Calculated properties

r2SCAN+rVV10 run on Ni(111) on TiO2(001) (brookite structure) finished: spacing = 1.80 Å
r2SCAN+rVV10 run on Nb(110)/Si-terminated Ti3SiC2(0001) finished: spacing = 1.99 Å
r2SCAN+rVV10 run on Ag(001)/NaF(001) finished: spacing = 2.98 Å
r2SCAN+rVV10 run on Os(0001)/baddeleyite-structured HfO2(−111) finished: spacing = 1.59 Å